r2SCAN+rVV10 shifted to the HSE06 gap predicts that C10H10O2 (space group P-1, no. 2) has an Abbe no. of 7.0.
r2SCAN+rVV10 shifted to the HSE06 gap gives C28H24CoN4O10 (space group P-1) an Abbe no. of 12.
r2SCAN shifted to the HSE06 gap gives Cu2La2O5 (space group C2/m, no. 12) an Abbe no. of 7.4.
r2SCAN+rVV10 shifted to the HSE06 gap gives C5H5N2NaO4 (space group P-1, no. 2) an Abbe no. of 5.0.
r2SCAN+rVV10 shifted to the HSE06 gap predicts that C17H15ClO (space group P-1, no. 2) has an Abbe no. of 8.4.
r2SCAN+rVV10 shifted to the HSE06 gap gives C13H10N4O4 (space group P-1, no. 2) an Abbe no. of 3.5.
r2SCAN+rVV10 shifted to the HSE06 gap predicts that C17H12F4O (space group P-1, no. 2) has an Abbe no. of 10.
r2SCAN+rVV10 shifted to the HSE06 gap predicts that C15H9Cl2NO3 (space group P-1) has an Abbe no. of 7.0.